Simulation summary

compound	space group	case	experimental value	theory	result
PbAuF5	C2/c	(010) surface	-	r²SCAN+rVV10	ionization potential 7.01 eV
GaP (gallium monophosphide)	#216	temperature: 300	thermal conductivity = 0.8 W/(cm K) (zincblende, 300 K), thermal conductivity = 77 W/(m K) (zincblende, 298 K)	Boltzmann equation in PET-MAD, on a structure that the potential relaxed and DFT didn't	proportion of lattice thermal conductivity due to interband phonon tunnelling at 300 K (Boltzmann transport, machine-learned interatomic potential) 0.72 %; fractional four-phonon scattering rate Γ4/Γ_tot of heat-carrying phonons at 300 K from the Boltzmann transport equation (BTE) using an ML interatomic potential 18.9 %; κ-weighted median phonon MFP (MLIP, BTE, 300 K) 630.9 nm; lattice thermal conductivity along the a axis at 300 K from the Boltzmann transport equation with a machine learning interatomic potential 88.66 W/(m K); κ_lat along the b axis at 300 K from the phonon Boltzmann equation with a machine-learned potential 88.66 W/(m K); lattice thermal conductivity along the c axis at 300 K (BTE, MLIP) 88.66 W/(m K)